At the r2SCAN+rVV10 level, Ta4C2PO2 (space group P63/mmc) shows a crystallographic density Dx of 11.98 g cm⁻³, a formation energy with respect to competing phases of 134 meV atom⁻¹, a cohesive energy per atom of 7.86 eV atom⁻¹ and a density of states at the Fermi energy of 0.29 per eV per atom.
According to r2SCAN+rVV10, BeHBr (space group P21/c) has a crystallographic density Dx of 2.84 g cm⁻³ and a cohesive energy per atom of 3.18 eV atom⁻¹.
According to r2SCAN+rVV10, NaNbN2 (space group R-3m) has a crystallographic density Dx of 5.06 g cm⁻³ and a cohesive energy per atom of 5.41 eV atom⁻¹.
According to r²SCAN, Na2Au9Zn8 (space group R-3m) has a crystallographic density Dx of 11.53 g cm⁻³, a formation energy with respect to competing phases of 54 meV atom⁻¹, a cohesive energy per atom of 2.56 eV atom⁻¹ and a density of states at the Fermi energy of 0.27 per eV per atom.
According to r²SCAN, Ca5Fe3O12 (space group P1) has a crystallographic density Dx of 4.07 g cm⁻³, a formation energy with respect to competing phases of 33 meV atom⁻¹, a cohesive energy per atom of 5.25 eV atom⁻¹ and a density of states at the Fermi energy of 0.03 per eV per atom.
At the r²SCAN level, cubic double perovskite Ba2YMoO6 shows a crystallographic density Dx of 6.23 g cm⁻³, a formation energy with respect to competing phases of -28 meV atom⁻¹, a cohesive energy per atom of 6.16 eV atom⁻¹ and a density of states at the Fermi energy of 0.29 per eV per atom.
At the r²SCAN level, BaNb2O6 (barium metaniobate) (space group Amm2) shows a crystallographic density Dx of 5.38 g cm⁻³, a formation energy with respect to competing phases of 63 meV atom⁻¹ and a cohesive energy per atom of 6.61 eV atom⁻¹. In experiments on BaNb2O6 (phase not stated), the density is 5.44 g/cm³.
At the r²SCAN level, Pt2InSbS2 (space group P21) shows a crystallographic density Dx of 9.78 g cm⁻³ and a cohesive energy per atom of 4.27 eV atom⁻¹.
According to r2SCAN+D4, CPNCl2 (space group Pnma) has a crystallographic density Dx of 1.92 g cm⁻³ and a formation energy with respect to competing phases of 478 meV atom⁻¹.
According to r²SCAN, ScMgGa (space group P-62m) has a crystallographic density Dx of 3.74 g cm⁻³, a formation energy with respect to competing phases of 159 meV atom⁻¹, a cohesive energy per atom of 3.18 eV atom⁻¹ and a density of states at the Fermi energy of 0.54 per eV per atom.
According to GGA-PBE, K3Br3F10 (space group Cmmm) has a crystallographic density Dx of 2.07 g cm⁻³, a formation energy with respect to competing phases of 15 meV atom⁻¹ and a cohesive energy per atom of 2.82 eV atom⁻¹.
According to r²SCAN, Re2OsC (space group P-3m1) has a crystallographic density Dx of 19.61 g cm⁻³, a formation energy with respect to competing phases of 33 meV atom⁻¹, a cohesive energy per atom of 7.76 eV atom⁻¹ and a density of states at the Fermi energy of 0.34 per eV per atom.
At the r²SCAN level, Eu2GeO4 (space group P21) shows a crystallographic density Dx of 6.62 g cm⁻³, a cohesive energy per atom of 5.41 eV atom⁻¹ and a density of states at the Fermi energy of 0.07 per eV per atom.
At the r²SCAN level, MnPt2Be (space group I4/mmm) shows a crystallographic density Dx of 14.18 g cm⁻³, a cohesive energy per atom of 5.24 eV atom⁻¹ and a density of states at the Fermi energy of 0.146 per eV per atom.
At the r²SCAN level, NaZnAlAs2 (space group P3m1) shows a crystallographic density Dx of 4.13 g cm⁻³, a formation energy with respect to competing phases of -5 meV atom⁻¹ and a cohesive energy per atom of 2.96 eV atom⁻¹.
According to GGA-PBE, norsethite barium magnesium carbonate (space group R-3m) has a crystallographic density Dx of 3.71 g cm⁻³, a formation energy with respect to competing phases of 7 meV atom⁻¹ and a cohesive energy per atom of 5.94 eV atom⁻¹. As measured, BaMg(CO3)2 (norsethite) has a density of 3.838 g/cm³ (298 K, X-ray cell volume).